CH3CH2OH* → CH2CH2OH* + H* on Ru(0001) at a precoverage of 1.3 COD per nm², 1.59 nm² cell, cod: 1,5-cyclooctadiene by rev-vdW-DF2 (remark: this method missed its lab check on clean surfaces' barriers) => reaction barrier measured from the adsorbed reactant 0.66 eV, reverse activation barrier from the separately adsorbed products 0.82 eV
the reaction CH3CH2OH* → CH3CHOH* + H* on Rh(111) precovered with 1.9 (Cp) per nm², 1.57 nm² cell by optB88-vdW//rev-vdW-DF2 (remark: the same calculation in rev-vdW-DF2 missed its lab check on clean surfaces' barriers) => reaction barrier measured from the adsorbed reactant 0.72 eV, reverse activation barrier from the separately adsorbed products 0.75 eV
the reaction CH3OH* → CH3O* + H* on Mo(321) precovered with 2.7 CH2CHCH2 per nm², 1.11 nm² cell by r2SCAN+rVV10//rev-vdW-DF2 (remark: the same calculation in rev-vdW-DF2 missed its lab check on clean surfaces' barriers) => reaction barrier measured from the adsorbed reactant 0.25 eV, change in apparent activation energy relative to the clean surface, both measured from the gas phase 0.20 eV
Ir(CH2CHCH2)(CO)3(a) → Ir(CH2CHCH2)(CO)2(a) + CO(a) on Ir(111) precovered with 5.6 × 10¹⁴ NH/cm², 1.61 nm² cell by RPBE//rev-vdW-DF2 (remark: a bond is so stretched that an adsorbate may be little more than its pieces; a ligand is bound by another atom than usual; the layer rearranges into a higher form than its reference, and a lower one may exist; an adsorbed state may be short-lived; the layer has a lower arrangement that the search missed; the search may have missed a lower arrangement of the layer) => reaction barrier measured from the adsorbed reactant 0.05 eV
reaction Co(acac)3* → Co(CH3C(O)CHC(CH2)O)(acac)2* + H* on Si-terminated CoSi2(111) precovered with 6.1 Co per nm², 1.49 nm² cell, acac: acetylacetonate by rev-vdW-DF2 (remark: this method missed its lab check on clean surfaces' barriers; the barrier may be too high, as the path starts above the reactants' lowest state) => reaction barrier measured from the adsorbed reactant 0.58 eV, saddle-point energy with respect to the gaseous reactant -1.73 eV, change in apparent activation energy relative to the clean surface, both measured from the gas phase -1.73 eV
dissociation of adsorbed Al(CH3)Cl2 into adsorbed AlCl2 and CH3 on the Al-terminated (110) surface of D0₂₃ ZrAl3 by rev-vdW-DF2 (remark: this method missed its lab check; the top lies below the separated reactants or products) => reaction barrier measured from the adsorbed reactant 0.32 eV, saddle-point energy with respect to the gaseous reactant -1.61 eV
PF* → F* + P* step on Ni–Si-terminated NiSi(010), lattice setting b < a < c by optB88-vdW//rev-vdW-DF2 (remark: the same calculation in rev-vdW-DF2 missed its lab check) => reaction barrier measured from the adsorbed reactant 0.65 eV
reaction Hf(CpH)Cl2* → HfCl2* + CpH* on Hf/N-terminated HfN(100) by r2SCAN+rVV10//rev-vdW-DF2 (remark: the same calculation in rev-vdW-DF2 missed its lab check; only an estimate, as no saddle converged) => reaction barrier measured from the adsorbed reactant 0.94 eV